amorphous gallium-zinc oxide (1:2 Ga:Zn), Zn atom (bonded to 4 O; 2.47 Å from the defect) at an O vacancy (charge 0; the missing O was bonded to 1 Ga and 3 Zn; nearest metals Ga at 1.4 Å, Zn at 2.0 Å, Zn at 2.4 Å, Zn at 2.5 Å and Ga at 3.4 Å); r2SCAN (remark: such values missed their lab check; a learned potential made the glass; includes a lasting rearrangement of the glass); nuclear quadrupole coupling constant C_Q of ⁶⁷Zn: 28.2 MHz; η (EFG): 0.42
amorphous multicomponent oxide with In, Ga and Zn cations in a mole ratio of 2:1:3, Zn atom (neighbours O at 1.90, 1.93, 1.98 and 2.43 Å; nearest metal Zn at 2.82 Å; 3.81 Å from the defect) at an O vacancy (charge +2; the missing O was bonded to 2 Ga and 1 Zn; nearest metals Ga at 1.4 Å, Zn at 2.2 Å, Ga at 2.5 Å, Zn at 2.7 Å and Zn at 2.8 Å); r2SCAN (remark: such values missed their lab check; a learned potential made the glass; includes a lasting rearrangement of the glass); nuclear quadrupole coupling constant C_Q of ⁶⁷Zn: 33.5 MHz; η (EFG): 0.69
amorphous multicomponent oxide with In, Ga and Zn cations in a mole ratio of 2:1:2, Zn atom (neighbours O at 1.92, 1.96, 1.98 and 2.04 Å; nearest metal Ga at 3.25 Å; 3.1 Å from the defect) at interstitial H (charge +1; as a hydroxyl; nearest metals Zn at 2.4 Å, In at 2.7 Å, In at 2.7 Å, In at 2.8 Å and Zn at 2.9 Å); HSE06 on r2SCAN geometries (remark: such values missed their lab check; a learned potential made the glass); nuclear quadrupole coupling constant C_Q of ⁶⁷Zn: -14.1 MHz; η (EFG): 0.17
amorphous indium-zinc oxide (1:3 In:Zn), Zn atom (bonded to 4 O; to 5 O without the defect; 2.14 Å from the defect) at an O vacancy holding one H (charge -1; as H on metal; the missing O was bonded to 1 In and 3 Zn; nearest metals Zn at 1.3 Å, In at 2.0 Å, Zn at 2.1 Å, Zn at 2.3 Å and Zn at 3.1 Å); HSE06 on r2SCAN geometries (remark: such values missed their lab check; a learned potential made the glass; it may ionize in a larger cell; metals trap two of the electrons, and in HSE06 such forms are almost never as stable as charge +1; the sign means little, as η is near 1); nuclear quadrupole coupling constant C_Q of ⁶⁷Zn: -9.2 MHz
amorphous gallium-zinc oxide (2:1 Ga:Zn), Zn atom (bonded to 4 O; 2.39 Å from the defect) at an O vacancy holding one H (charge -1; as H on metal; the missing O was bonded to 2 Ga and 2 Zn; nearest metals Ga at 1.6 Å, Ga at 2.1 Å, Zn at 2.4 Å, Zn at 3.3 Å and Zn at 3.4 Å); LAK on r2SCAN geometries (remark: such values missed their lab check; a learned potential made the glass; metals trap two of the electrons; includes a lasting rearrangement of the glass); nuclear quadrupole coupling constant C_Q of ⁶⁷Zn: -23.5 MHz
amorphous Ga-Zn oxide (Ga:Zn = 1:5), Zn atom (with a share of the trapped electrons; neighbours O at 1.99, 1.99 and 2.00 Å; nearest metal Ga at 2.38 Å; 2.64 Å from the defect) at an O vacancy holding one H (charge -1; as H on metal; the missing O was bonded to 1 Ga and 3 Zn; nearest metals Ga at 1.7 Å, Zn at 1.8 Å, Zn at 2.3 Å, Zn at 2.6 Å and Zn at 3.1 Å); HSE06 on r2SCAN geometries (remark: such values missed their lab check; a learned potential made the glass; it may ionize in a larger cell; metals trap two of the electrons, and in HSE06 such forms are almost never as stable as charge +1); nuclear quadrupole coupling constant C_Q of ⁶⁷Zn: -11.3 MHz; η (EFG): 0.50
amorphous gallium-zinc oxide (1:1 Ga:Zn), Zn atom (neighbours O at 1.89, 1.92, 2.06 and 2.48 Å; nearest metal Ga at 2.90 Å; 3.07 Å from the defect) at an O vacancy (charge +2; the missing O was bonded to 1 Ga and 3 Zn; nearest metals Ga at 2.2 Å, Zn at 2.7 Å, Zn at 2.8 Å, Zn at 2.8 Å and Zn at 3.1 Å); HSE06 on r2SCAN geometries (remark: such values missed their lab check; a learned potential made the glass; includes a lasting rearrangement of the glass); nuclear quadrupole coupling constant C_Q of ⁶⁷Zn: 34.9 MHz; η (EFG): 0.89
amorphous In-Zn oxide (In:Zn = 1:2), Zn atom (bonded to 4 O at 1.91 to 2.03 Å), defect-free, quenched sample 5; HSE06 on r2SCAN geometries (remark: such values missed their lab check; a learned potential made the glass); nuclear quadrupole coupling constant C_Q of ⁶⁷Zn: -19.4 MHz
amorphous multicomponent oxide with In, Ga and Zn cations in a mole ratio of 1:1:4, Zn atom (bonded to 4 O at 1.92 to 2.03 Å), quenched structure 6, no defects; HSE06 on r2SCAN geometries (remark: such values missed their lab check; a learned potential made the glass); nuclear quadrupole coupling constant C_Q of ⁶⁷Zn: 18.6 MHz
amorphous InGaZnO4 (cooled at 270 K/ps), Zn atom (neighbours O at 1.93, 1.95, 2.11 and 2.16 Å; nearest metal Ga at 2.98 Å; 3.5 Å from the defect) at an O vacancy (charge +2; the missing O was bonded to 1 In and 2 Ga; nearest metals Ga at 2.0 Å, In at 2.1 Å, In at 2.8 Å, Ga at 3.0 Å and Ga at 3.1 Å); LAK on r2SCAN geometries (remark: such values missed their lab check; a learned potential made the glass; the sign means little, as η is near 1); nuclear quadrupole coupling constant C_Q of ⁶⁷Zn: -18.6 MHz; η (EFG): 0.90
amorphous multicomponent oxide with In, Ga and Zn cations in a mole ratio of 1:4:1, Zn atom (bonded to 4 O at 1.93 to 2.15 Å), quenched structure 3, no defects; HSE06 on r2SCAN geometries (remark: such values missed their lab check; a learned potential made the glass); nuclear quadrupole coupling constant C_Q of ⁶⁷Zn: 30.2 MHz
amorphous multicomponent oxide with In, Ga and Zn cations in a mole ratio of 5:1:3, Zn atom (bonded to 5 O; 3.47 Å from the defect) at an O vacancy holding one H (charge +1; as H on metal; the missing O was bonded to 2 In and 2 Zn; nearest metals Zn at 1.8 Å, In at 2.2 Å, In at 2.2 Å, Zn at 2.9 Å and Zn at 3.5 Å); r2SCAN (remark: such values missed their lab check; a learned potential made the glass); nuclear quadrupole coupling constant C_Q of ⁶⁷Zn: -15.4 MHz; η (EFG): 0.89
amorphous Ga-Zn oxide (Ga:Zn = 5:1), Zn atom (bonded to 4 O; 3.40 Å from the defect) at an O vacancy (charge +2; the missing O was bonded to 3 Ga; nearest metals Ga at 2.2 Å, Ga at 2.3 Å, Ga at 2.4 Å, Ga at 2.9 Å and Ga at 3.3 Å); r2SCAN (remark: such values missed their lab check; a learned potential made the glass); nuclear quadrupole coupling constant C_Q of ⁶⁷Zn: -10.8 MHz; η (EFG): 0.52
amorphous indium-zinc oxide (1:5 In:Zn), Zn atom (bonded to 4 O at 1.92 to 2.02 Å) (the higher in coupling of 2 such), quenched structure 5, no defects; HSE06 on r2SCAN geometries (remark: such values missed their lab check; a learned potential made the glass); nuclear quadrupole coupling constant C_Q of ⁶⁷Zn: -15.1 MHz
amorphous indium-zinc oxide (2:1 In:Zn), Zn atom (bonded to 4 O at 1.93 to 2.09 Å), quenched structure 5, no defects; r2SCAN (remark: such values missed their lab check; a learned potential made the glass); nuclear quadrupole coupling constant C_Q of ⁶⁷Zn: 28.9 MHz; η (EFG): 0.49
amorphous In-Ga-Zn oxide (In:Ga:Zn = 2:3:1), Zn atom (bonded to 4 O; 2.67 Å from the defect) at interstitial H (charge +1; as a hydroxyl; nearest metals Ga at 2.5 Å, In at 2.6 Å, Zn at 2.7 Å, In at 2.8 Å and Ga at 2.8 Å); LAK on r2SCAN geometries (remark: such values missed their lab check; a learned potential made the glass); nuclear quadrupole coupling constant C_Q of ⁶⁷Zn: 46.2 MHz
amorphous multicomponent oxide with In, Ga and Zn cations in a mole ratio of 3:1:1, Zn atom (bonded to 4 O; 2.42 Å from the defect) at an O vacancy with one H 2.7 Å away (charge -1; as H on metal; the missing O was bonded to 4 In; the metals nearest to the vacant site are In at 1.9 Å, In at 2.3 Å, In at 2.6 Å, In at 2.7 Å and In at 2.8 Å); HSE06 on r2SCAN geometries (remark: such values missed their lab check; a learned potential made the glass; it may ionize in a larger cell; metals trap two of the electrons, and in HSE06 such forms are almost never as stable as charge +1); nuclear quadrupole coupling constant C_Q of ⁶⁷Zn: -18.4 MHz
amorphous multicomponent oxide with In, Ga and Zn cations in a mole ratio of 1:2:1, Zn atom (bonded to 4 O at 1.94 to 2.01 Å), quenched structure 5, no defects; HSE06 on r2SCAN geometries (remark: such values missed their lab check; a learned potential made the glass; the sign means little, as η is near 1); nuclear quadrupole coupling constant C_Q of ⁶⁷Zn: -17.5 MHz
amorphous multicomponent oxide with In, Ga and Zn cations in a mole ratio of 1:3:6, Zn atom (bonded to 4 O; 3.07 Å from the defect) at an O vacancy holding one H (charge -1; as H on metal; the missing O was bonded to 4 Zn; nearest metals Zn at 1.6 Å, Zn at 1.8 Å, Zn at 1.8 Å, Zn at 2.3 Å and Zn at 3.1 Å); r2SCAN (remark: such values missed their lab check; a learned potential made the glass; metals trap two of the electrons, and in HSE06 such forms are almost never as stable as charge +1); nuclear quadrupole coupling constant C_Q of ⁶⁷Zn: 18.0 MHz; η (EFG): 0.30
amorphous In-Zn oxide (In:Zn = 5:1), Zn atom (bonded to 4 O; 2.36 Å from the defect) (the lower in coupling of 2 such) at an O vacancy holding two H (charge +2; as one H on metal and a hydroxyl; the missing O was bonded to 3 In; nearest metals In at 2.0 Å, In at 2.1 Å, In at 2.3 Å, Zn at 3.4 Å and In at 3.6 Å); HSE06 on r2SCAN geometries (remark: such values missed their lab check; a learned potential made the glass); nuclear quadrupole coupling constant C_Q of ⁶⁷Zn: -16.4 MHz
amorphous indium-zinc oxide (1:1 In:Zn), Zn atom (bonded to 3 O; to 4 O without the defect; 1.80 Å from the defect) at an O vacancy (charge 0; the missing O was bonded to 1 In and 2 Zn; nearest metals In at 1.2 Å, Zn at 1.8 Å, Zn at 1.8 Å, In at 3.4 Å and Zn at 3.5 Å); r2SCAN (remark: such values missed their lab check; a learned potential made the glass); nuclear quadrupole coupling constant C_Q of ⁶⁷Zn: -15.1 MHz; η (EFG): 0.58